DFT results

Within r2SCAN+rVV10, the reaction Zr-O + H2O → Zr-OH + H-O of one molecule with one Zr-O bond in ZrSiO₄ glass (single reaction site chosen for low E_product, 2.02 Å bond, first shell of attacked Zr: 6 O, of leaving O: 3 Zr, θ at O = 92° and 159° relative to the bond) (remark: a learned potential made the glass; the attacked bond doesn't fully break; a higher saddle may lie on the way) is found to have a calculated gap of the cell at Γ (at the transition state) of 4.22 eV.